Simulation summary

HgZnSe2 (I-42d), Li on Zn's site by DFT-HSE06 (remark: further charges may be stable) => transition level above valence band (+1/-1) 0.09 eV, transition level below conduction band (+1/-1) 0.91 eV